Calculated properties

formula & case & theory & remark & length of the new Zn-O bond in the product [Å] \\
\hline
4H-polytype SiC(0001) carrying one OH on every surface Si atom & reaction O-H* + ZnEt2 → O-ZnEt* + C2H6 (first ligand exchange), cell area 0.98 nm² & r2SCAN+rVV10 & on the hexagonally stacked one of this polytype's two terraces & 1.86 \\